DFT results

Q: What does transition-state theory on rev-vdW-DF2//r2SCAN+rVV10 give for MoO2Cl2 adsorbed on a full inhibitor layer of (dimethylamino)trimethylsilane (bound by SiMe3(NMe2) → SiC4H12N* + CH3*; 0.9 per nm²) on bare noncrystalline Al2O3 (1.11 nm² cell) (remark: not checked against measurements; one patch of a glass that a learned potential made; with estimated vibrations)?
A: The activation energy for molecular desorption from the Arrhenius equation at 400 °C is 1.46 eV, the log10 k_des (k_des in s⁻¹) for desorption of the intact molecule at 250 °C is 4.9, the log10 k_des (k_des in s⁻¹) for desorption of the intact molecule at 400 °C is 8.0 and the log10 k_des (k_des in s⁻¹) for desorption of the intact molecule at 550 °C is 10.0.

Task: estimate the transition-state theory on rev-vdW-DF2//r2SCAN+rVV10 result for MoO2Cl2 adsorbed on bare (110) face of molybdenum (1.12 nm² cell) (remark: this method missed its lab check on desorption; a structure isn't fully relaxed; the adsorbed molecule has a nearly broken bond).
Answer: activation energy for molecular desorption from the Arrhenius equation at 250 °C 4.46 eV, log10 k_des (k_des in s⁻¹) for desorption of the intact molecule at 150 °C -35.2, log10 k_des (k_des in s⁻¹) for desorption of the intact molecule at 250 °C -25.1, log10 k_des (k_des in s⁻¹) for desorption of the intact molecule at 350 °C -18.2 and log10 k_des (k_des in s⁻¹) for desorption of the intact molecule at 450 °C -13.2